Simulation summary

When vanadium (V, which isn't a vacancy) on Si's site in 3C-SiC (F-43m) (in its lowest form at each charge) is calculated with HSE (remark: a charge isn't stable at this strain; not checked against measurements), the transition level above the valence band top at -2% biaxial strain in the (001) plane in the most favourable orientation (0/-1) is 2.158 eV.